When Rh2CrAl in No. 123 is calculated with r2SCAN meta-GGA, the EFG tensor eigenvalue Vzz for Al is 0.62 ×10²¹ V/m², the asymmetry parameter of the electric field gradient at Al is 0.00, the abs(CQ) for Al is 2.19 MHz and the max. NQR freq. (Al) is 0.656 MHz.

We ran r2SCAN meta-GGA on Ca3In2Ge3 in No. 63 and found that its lightness in the CIE L*a*b* color space is 80, its CIE a* is -3, its b* is -1 and its colour coordinate C* (CIELAB) is 3.

When Rb2GeAs2 in Ibam is calculated with r2SCAN+rVV10, the me* is 1.20 m_e.

We ran r2SCAN+rVV10 on NaHfVSe4 in Cm and found that its effective hole mass along the crystallographic c axis is 0.20 m_e, its hole effective mass along the b axis is 0.59 m_e and its hole effective mass along a* is 16 m_e.

When Zr2Pd3 in Cmcm is calculated with r2SCAN meta-GGA, the spectral reflectance R(λ) at 450 nm is 39 %, the spectral reflectance R(λ) at 550 nm is 36 %, the spectral reflectance R(λ) at 633 nm is 42 % and the spectral reflectance R(λ) at 650 nm is 42 %.

When La4IrPtI2 in No. 10 is calculated with r2SCAN+rVV10, the mean La Bader volume is 24.6 Å³, the mean Ir Bader volume is 34.5 Å³, the mean Pt Bader volume is 35.2 Å³ and the mean I Bader volume is 44.4 Å³.

We ran r2SCAN+rVV10 on ThAsTe in No. 129 and found that its mean imaginary dielectric constant ε₂ due to interband transitions at wavelengths of 800 to 2500 nm is 3.3.

We ran r2SCAN meta-GGA on Ti2RhAl in No. 216 and found that its lightness in the CIE L*a*b* color space is 82, its CIE a* is -1, its b* is 8 and its colour coordinate C* (CIELAB) is 8.

We ran r2SCAN meta-GGA on Sc8Ga2Al in No. 71 and found that its relative change in magnetic moment per unit volumetric strain, (dM/M)/(dV/V) is 0.25 and its bulk modulus of elasticity is 67.3 GPa.

We ran r2SCAN meta-GGA on Hf3Mo3As2P in No. 189 and found that its mean imaginary dielectric constant ε₂ due to interband transitions at wavelengths of 800 to 2500 nm is 20.

When BaMg9Al2 in No. 141 is calculated with r2SCAN meta-GGA, the Im ε_inter at ħω = 0.5 eV is 97, the Im ε_inter at ħω = 0.75 eV is 75, the Im ε_inter at ħω = 1 eV is 61, the Im ε_inter at ħω = 1.25 eV is 60, the Im ε_inter at ħω = 1.5 eV is 46 and the Im ε_inter at ħω = 2 eV is 24.

When TiNi6Zn5 in No. 10 is calculated with r2SCAN meta-GGA, the N(EF) is 0.37 per eV per atom.

When ZrTiCo11 in No. 44 is calculated with r2SCAN meta-GGA, the bulk elastic modulus is 192 GPa.

We ran r2SCAN meta-GGA on Hf5Ru4Au in No. 123 and found that its ħω_p (intraband, unscreened) is 3.89 eV, its minimum unscreened ħω_p over polarizations is 2.96 eV, its first (lowest) plasmon energy is 12.66 eV, its solar absorptance of an opaque sample is 46 %, its VLT (10 nm film) is 26 % and its width of the photon-energy range with hyperbolic dispersion is 0.00 eV.

When Zn(H2PO4)2·2H2O in No. 14 is calculated with r2SCAN+rVV10 shifted to the HSE06 gap, the refractive index along a* (λ = 589 nm) is 1.55, the refractive index nb at 589 nm is 1.58 and the nc(589 nm) is 1.60.

When SrCaCoF7 in Pnma is calculated with r2SCAN+U, the volume is 14.2 Å³/atom.

When Ba4RuCuZn2 in P-6m2 is calculated with r2SCAN+rVV10, the per-atom electron population of the occupied Ba(5p) states is 6.0, the occupied Ba 5p band centre relative to EF is -14.06 eV, the per-atom electron population of the occupied Ru(4d) states is 8.2, the occupied Ru 4d band centre relative to EF is -1.16 eV, the per-atom electron population of the occupied Cu(3d) states is 9.9 and the occupied Cu 3d band centre relative to EF is -3.02 eV.

We ran r2SCAN+rVV10 on C13H14N2O3S in P-1 and found that its electron density-of-states effective mass is 4.1 m_e, its 300 K effective density of conduction-band states NC is 2.1e+20 cm⁻³, its energy distance from the lowest conduction band to the next is 0.26 eV, its mh is 5.4 m_e, its hole DOS effective mass is 7.5 m_e and its valence-band effective DOS at 300 K is 5.2e+20 cm⁻³.

We ran r2SCAN+U on BaLa8CoSi6O26 in P1 and found that its mean Ba Bader volume is 21.4 Å³, its mean La Bader volume is 18.4 Å³, its mean Co Bader volume is 10.6 Å³, its mean Si Bader volume is 2.8 Å³ and its mean O Bader volume is 14.8 Å³.

We ran r2SCAN meta-GGA on Y12Co5Sn in No. 71 and found that its per-atom electron population of the occupied Y(4d) states is 2.1, its occupied Y 4d band centre relative to EF is -1.47 eV, its per-atom electron population of the occupied Co(3d) states is 7.9, its occupied Co 3d band centre relative to EF is -1.85 eV, its per-atom electron population of the occupied Sn(5s) states is 1.4 and its occupied Sn 5s band centre relative to EF is -7.51 eV.

We ran r2SCAN+rVV10 on C12H17N3O2S in No. 7 and found that its volume is 9.4 Å³/atom.

When Ti3NiIr2Zn2Al in No. 38 is calculated with r2SCAN meta-GGA, the abs(CQ) for Zn is 11.2 MHz, the max. NQR freq. (Zn) is 3.29 MHz, the EFG tensor eigenvalue Vzz for Al is 1.26 ×10²¹ V/m², the asymmetry parameter of the electric field gradient at Al is 0.41, the abs(CQ) for Al is 4.48 MHz and the max. NQR freq. (Al) is 1.30 MHz.

When Li4NdHo3Se8 in No. 166 is calculated with r2SCAN meta-GGA, the me* is 0.49 m_e.

When ScHfFeCo in No. 99 is calculated with r2SCAN meta-GGA, the magnetic polarization J is 0.036 T and the Fermi-level spin polarization is 30 %.

When La2Co2Al2C in No. 12 is calculated with r2SCAN meta-GGA, the plasma frequency ωp is 1.98 eV, the vF,rms is 2.59 ×10⁵ m/s, the ρ0λ product is 34.6 ×10⁻¹⁶ Ω m², the minimum plasma energy ħω_p is 1.63 eV, the largest intraband plasma frequency is 2.15 eV and the ρ × λ (best axis) is 30.0 ×10⁻¹⁶ Ω m².

When Ag3(CO3)2 in No. 2 is calculated with r2SCAN+rVV10, the energy above the ground-state hull is 25 meV per atom, the cohesive energy per atom is 4.70 eV/atom and the density ρ is 5.32 g/cm3.

When Ti3Al5 in Pmmm is calculated with r2SCAN meta-GGA, the mean Ti Bader volume is 12.7 Å³ and the mean Al Bader volume is 17.7 Å³.

When Co8Ir in No. 139 is calculated with r2SCAN meta-GGA, the magnetic moment per atom is 1.78 μB per atom.

We ran r2SCAN+U shifted to the HSE06 gap on Co(PO4)(OH) in No. 2 and found that its calculated E_onset − Eg is 0.16 eV, its direct absorption onset at α = 10 μm⁻¹ is 2.33 eV, its 589 nm absorption coefficient due to k-conserving transitions is 0.020 per μm and its ideal PCE at 0.5 μm absorber thickness (direct transitions only) is 17.3 %.

We ran r2SCAN meta-GGA on Sc6Cu2Sn in No. 71 and found that its volume is 21.2 Å³/atom.

We ran r2SCAN meta-GGA on Sr2MgCu in No. 38 and found that its Im ε_inter at ħω = 0.5 eV is 91, its Im ε_inter at ħω = 0.75 eV is 47, its Im ε_inter at ħω = 1 eV is 29, its Im ε_inter at ħω = 1.25 eV is 15, its Im ε_inter at ħω = 1.5 eV is 10 and its Im ε_inter at ħω = 2 eV is 5.9.

We ran r2SCAN meta-GGA on Mg3NbPt12 in No. 123 and found that its second-order elastic constant C11 is 313 GPa, its second-order elastic constant C12 is 173 GPa, its second-order elastic constant C13 is 174 GPa, its second-order elastic constant C33 is 305 GPa, its second-order elastic constant C44 is 117 GPa and its second-order elastic constant C66 is 120 GPa.